DFT results

| Compound | System | Method | Remark | Change in Gibbs energy on reaction at 25 °C [kJ/mol] |
|---|---|---|---|---|
| aqueous reaction HOOCCOOH + In(OH)2(OIn(OH)2(H2O))(H2O) → In(OH)2(OC(O)(C(O)(OH)))(H2O) + In(OH)3(H2O) | undissociated solutes at 1 mol L⁻¹ in pure water, no explicit solvent molecules | r2SCAN-D4/SMD//B3LYP-D4 | checked against only a few measurements | -6.4 |